Simulation summary

* cubic Ga$_{2}$YLaO$_{6}$ [Fm$\bar{3}$m]: GGA-PBE (remark: doubtful: it includes the strain energy of another functional's geometry) heat of formation -2.45 eV atom⁻¹
* trigonal ZrHfSiO$_{6}$ [P3m1]: GGA-PBE heat of formation -2.77 eV atom⁻¹